Computed values

Y3Mg3Cu2Au (space group P-62m) was studied in DFT-r2SCAN, where its mean atomic volume equals 21.9 Å^3/atom.
Within DFT-r2SCAN, WFe5 (space group P4/mmm) is found to have a stiffness coefficient c11 of 243 GPa, a stiffness coefficient c12 of 170 GPa, a stiffness coefficient c13 of 164 GPa, a stiffness coefficient c33 of 258 GPa, a stiffness coefficient c44 of 101 GPa and a stiffness coefficient c66 of 96.4 GPa.
Within DFT-r2SCAN, Hf2WFe5B2 (space group P4/mbm) is found to have a N_5d(EF) of Hf in states/(eV·Hf atom) of 0.051, a N_5d(EF) of W in states/(eV·W atom) of 0.039, a N_3d(EF) of Fe in states/(eV·Fe atom) of 0.12 and a N_2p(EF) of B in states/(eV·B atom) of 0.022.
Within r2SCAN+U, MnGa2F6 (space group C2/c) is found to have an energy above the convex hull of 30 meV per atom and a volumetric mass density of 3.81 g/cc.